crystal & system & functional & remark & result \\
\hline
gas-phase reaction Hf(CH3)2Cp2 → Hf(CH2)Cp2 + CH4 & - & RPBE//PBE0-D3(BJ) & the same calculation in ωB97M-V missed its lab check on main-group barriers & activation enthalpy at 298 K (one step) 157.5 kJ/mol \\
the gas-phase reaction HfCpCl3 + cyclo[OSiH2OSiH2OSiH2] → Hf(OSiH2OSiH2OSiH2Cl)CpCl2 & second reactant: a molecular model of a siloxane ring of three Si; surface modeled: silica & ωB97M-V//ωB97X-D3(BJ) & not checked against measurements & activation enthalpy at 298 K (from separated reactants, singlet path) 47.5 kJ/mol \\
gas-phase reaction of Pt(CH3)2 with CH3CH2I giving the oxidative-addition product Pt(C2H5)(CH3)2I & - & PW6B95-D3(BJ)//ωB97X-D3(BJ) & the same calculation in ωB97M-V missed its lab check on activation energies; backside and radical paths weren't searched & activation enthalpy at 298 K (from separated reactants, singlet path) -19.6 kJ/mol \\
gas-phase ligand exchange between MoO2I2 and Al(CH3)3 to form MoO2(CH3)I and Al(CH3)2I & - & ωB97M-V//ωB97X-D3(BJ) & not checked against measurements & activation enthalpy at 298 K (from separated reactants, singlet path) -32.3 kJ/mol \\
the gas-phase ligand exchange Zn(CH3)2 + SiH3N(CH3)2 → Zn(N(CH3)2)(CH3) + SiH3CH3 & - & PBE0-D3(BJ)//ωB97X-D3(BJ) & not checked against measurements & activation enthalpy at 298 K (from separated reactants, singlet path) 72.8 kJ/mol \\
the gas-phase reaction SiH3(StBu) → SiH2 + tBuSH & - & ωB97M(2)//PBE0-D3(BJ) & not checked against measurements; the saddle lies below the separated products & activation enthalpy at 298 K (one step) 260.8 kJ/mol \\
gas-phase reaction InH2(hmds) → InH + SiMe3(NHSiMe3) & hmds: bis(trimethylsilyl)amido & PBE0-D3(BJ) & not checked against measurements & activation enthalpy at 298 K (one step) 178.0 kJ/mol; activation entropy at 298 K and 1 bar (one step) 3 J/(mol K) \\
gas-phase reaction SeH(NCO) → Se + HNCO & - & PBE0-D3(BJ) & not checked against measurements; the products need a change of spin & activation enthalpy at 298 K (one step) 171.9 kJ/mol; activation entropy at 298 K and 1 bar (one step) 0 J/(mol K) \\
gas-phase reaction SiH(NMe2)3 → Si(NMe2)2 + HNMe2 & - & CCSD(T)//PBE0-D3(BJ) & not checked against measurements & activation enthalpy at 298 K (one step) 296.1 kJ/mol \\
gas-phase ligand exchange between SiH(CH3)3 and Zn(C2H5)2 to form SiH(CH2CH3)(CH3)2 and Zn(C2H5)(CH3) & - & ωB97M-V//ωB97X-D3(BJ) & not checked against measurements & activation enthalpy at 298 K (from separated reactants, singlet path) 185.7 kJ/mol \\
the gas-phase reaction BH2(OEt) → BH3 + MeCHO & - & CCSD(T)//PBE0-D3(BJ) & not checked against measurements; the saddle lies below the separated products & activation enthalpy at 298 K (one step) 209.3 kJ/mol \\
gas-phase reaction SiMe3(NHtBu) → SiMe3(NH2) + Me2C=CH2 & - & ωB97M-V//PBE0-D3(BJ) & not checked against measurements & activation enthalpy at 298 K (one step) 293.4 kJ/mol; Gibbs energy of activation at 298 K and 1 bar (one step) 293 kJ/mol; Gibbs energy of activation at 500 K and 1 bar (one step) 293 kJ/mol; Gibbs energy of activation at 700 K and 1 bar (one step) 293 kJ/mol \\